{"compound": "Ga3 Mg3 Pd2 Pt1 (10-10) surface", "space_group": "No. 189", "system": "6.0 Å thick layer", "method": "TM", "remark": "doubtful: it includes the strain energy of another functional's geometry", "surface energy [J m⁻²]": 1.43}
{"compound": "Rh1 Sn1 Zn1 (110) surface", "space_group": "No. 216", "system": "10.7 Å thick layer", "method": "OFR2", "remark": "doubtful: it includes the strain energy of another functional's geometry", "surface energy [J m⁻²]": 1.13}
{"compound": "half-Heusler MgPdSb (110) surface", "space_group": "No. 216", "system": "11.1 Å thick layer", "method": "HISS", "remark": "doubtful: it includes the strain energy of another functional's geometry", "surface energy [J m⁻²]": 0.94}
{"compound": "Al1 Bi1 Ni2 Ti2 (110) surface", "space_group": "No. 122", "system": "4.1 Å thick layer", "method": "HISS+SOC", "remark": "doubtful: it includes the strain energy of another functional's geometry", "surface energy [J m⁻²]": 1.75}